Simulation summary

1. CuCo4Ti3 (space group P4/mmm): r2SCAN mass density 7.22 g/cm³, energy above the convex hull of competing phases 33 meV per atom, cohesion energy 4.88 eV atom⁻¹, total density of states (TDOS) at E_F 0.43 per eV per atom